1. cubic ordered Sn0.75Ge0.25 [Fm-3m]: SCAN+rVV10 cell volume per atom 24.2 Å³ per atom
2. trigonal In1 Mg2 Rh3 [P-3m1]: WC calculated Eg 0.00 eV
3. tetragonal Ba1 Cu1 In1 Si2 [I-4m2], lattice parameters set to BaCuAlSi2 values: MS-B86bl electronic density of states near the Fermi level (within about 0.2 eV) 0.193 states/eV per atom
4. monoclinic As2 Au1 Cs4 Cu1 [C2/m], under 6 GPa: GGA-PBEsol (remark: doubtful) one-third of the trace of the high-frequency dielectric tensor 9.965, n∞ (orientational average) 3.157
5. tetragonal Ga1 In2 La1 Sc2 [I4/mmm]: r2SCAN+SOC formation energy from the elements -0.57 eV atom⁻¹
6. LiSeSbS [Pm]: rev-vdW-DF2 (remark: without LO-TO splitting) ω_max(Γ) 325 cm-1
7. tetragonal Pd2 V1 Zn1 [P4/mmm], lattice parameters set to VPd2Au values: LDA+SOC electronic density of states near the Fermi level (within about 0.2 eV) 0.634 states/eV per atom, mean magnitude of the group velocity on the Fermi surface 4.091 10⁵ m/s
8. PdGaO2 [P63/mmc]: optPBE-vdW (remark: without LO-TO splitting) ω_max(Γ) 694 cm-1
9. trigonal Ag1 Cs1 F6 Pt1 [P312]: PET-MAD-S 1.6+D3(BJ) (machine-learned potential) formation energy from the elements -1.89 eV atom⁻¹
10. Na3AlAs2 [Ibam]: r2SCAN+D3(BJ)-ATM cell volume per atom 23.4 Å³ per atom
11. CaZrSn2O7 [C2]: DSH calculated direct gap Eg,dir 6.240 eV
12. orthorhombic C1 Hf1 N1 Ti1 [Pmma]: PET-MAD-S 1.6 (machine-learned potential) bulk modulus B0 242 GPa
13. monoclinic K3 La3 S3 Se1 Te2 [Cm]: GGA-PBEsol cell volume per atom 31.7 Å³ per atom
14. rhombohedral Au2 Cu1 In6 Pd3 [R-3]: r2SCAN+D3(BJ)+SOC electronic density of states near the Fermi level (within about 0.4 eV) 0.390 states/eV per atom, ΔH_mix relative to PdAuIn2 (P-3m1) and PdCuIn2 (P-3m1) 8.109 meV/atom
15. cubic Pd1 Pt1 Sc1 Y1 [F-43m]: PBEsol+DMFT largest persistent d-electron local moment in the paramagnet 0.000 μB, maximum instantaneous local moment of a d shell 0.733 μB, quasi-particle mass in units of the bare band mass 1.004
16. tetragonal Mo2 Ru1 [I4/mmm], lattice parameters set to Ta2Ru values: BEEF-vdW (remark: doubtful) ρ0λ along c 6.853 10⁻¹⁶ Ω m²